With GGA-PBEsol, we obtain for a neutral P self-interstitial in hexagonal Ca3BPO3 [P63/mmc] (simulation box of 48 atoms) a net spin moment of the cell of 1 μB and a largest spin moment on one atom of 0.159 μB. Calculations on a Bi atom occupying a Zn lattice site (6-fold site) in tetragonal Zn2TiO4 (site fraction 1/8) with r²SCAN yield a net spin moment of the cell of 1 μB and a largest spin moment on one atom of 0.413 μB. With vdW-DF-cx, we obtain for Ga substituting for Cd (site 3 of 8) in Cd4SSe3 [P3m1] (1 in 24) (remark: doubtful) a net spin moment of the cell of 0.332 μB and a largest spin moment on one atom of 0.057 μB. Calculations on a neutral interstitial Cu atom in trigonal Ba3Hf2VO9 [P-3m1] (simulation box of 30 atoms) with HSE yield a net spin moment of the cell of 3 μB and a largest spin moment on one atom of 1.610 μB. With GGA-PBEsol, we obtain for a Si atom occupying an As lattice site in tetragonal CsMg4P2As [P4/mmm] (site fraction 1/4) a net spin moment of the cell of 0.993 μB and a largest spin moment on one atom of 0.104 μB. Calculations on a neutral P monovacancy (8-fold site) in monoclinic Rb3KCu2P2 [Pm] (simulation box of 32 atoms) with r2SCAN+rVV10 yield a net spin moment of the cell of 0.997 μB and a largest spin moment on one atom of 0.049 μB. With r²SCAN, we obtain for a neutral Mg monovacancy in tetragonal MgHgS2 [I-42d] (simulation box of 40 atoms) a net spin moment of the cell of 1.953 μB and a largest spin moment on one atom of 0.230 μB. With TM, we obtain for a Pb atom occupying an Al lattice site (site 2 of 3) in rhombohedral Ga5Al3As8 [R3m] (site fraction 1/9) (remark: doubtful) a net spin moment of the cell of 0.347 μB and a largest spin moment on one atom of 0.041 μB. With GGA-PBEsol, we obtain for a neutral Na-on-Ru antisite in NaSr2RuO6 [P21/c] (40-atom cell) a net spin moment of the cell of 3 μB and a largest spin moment on one atom of 0.577 μB. Calculations on P substituting for Se (site 2 of 2) in SeO2 [Pmc21] (1 in 8) with r2SCAN+rVV10 (remark: doubtful: the cell isn't fully relaxed) yield a net spin moment of the cell of 1 μB and a largest spin moment on one atom of 0.138 μB. Calculations on a Bi atom occupying a Sn lattice site in orthorhombic BeSnPAs [I212121] (site fraction 1/10) with mBJ yield a net spin moment of the cell of 1 μB and a largest spin moment on one atom of 0.130 μB. Calculations on a Ga atom occupying a Sn lattice site in rhombohedral CaBi2SnO6 [R3] (site fraction 1/4) with TM yield a net spin moment of the cell of 1 μB and a largest spin moment on one atom of 0.046 μB. Calculations on a S atom occupying an O lattice site (site 2 of 2) in orthorhombic Mg2VO3 [Immm] (site fraction 1/18) with GGA-PBEsol yield a net spin moment of the cell of 0.000 μB and a largest spin moment on one atom of 2.076 μB. With mBEEF, we obtain for a Br atom occupying a Cl lattice site in tetragonal Cs2MgMnCl6 [I4/mmm] (site fraction 1/18) a net spin moment of the cell of 15 μB and a largest spin moment on one atom of 4.588 μB. With r²SCAN, we obtain for a neutral O vacancy (next to 1 Rh) in Ba3Rh2BiO9 [P-3m1] (30-atom cell) a net spin moment of the cell of 4 μB and a largest spin moment on one atom of 0.730 μB. With GGA-PBEsol, we obtain for a B atom occupying a Si lattice site in eulytite (Bi4Si3O12) (site fraction 1/6) a net spin moment of the cell of 0.991 μB and a largest spin moment on one atom of 0.102 μB.